Computed values

- SiO2-on-silicon system with (001) substrate orientation, Si atom (bonded to 1 H at 1.49 Å, 1 O at 1.64 Å and 2 Si at 2.33 Å; 1.2 Å into the Si from the interface) in a stack: PBEsol ΔSCF on HSE06 geometries (remark: atoms' shifts narrowly missed their lab check; one small model of the interface; the frozen core made Si's shifts 12% too large in test molecules) core-level Si 2p binding-energy shift (relative to the mean line inside the Si) 0.87 eV, initial-state part of the Si 2p shift (relative to the mean line inside the Si) 0.25 eV, final-state (screening) part of the Si 2p shift (relative to the mean line inside the Si) 0.62 eV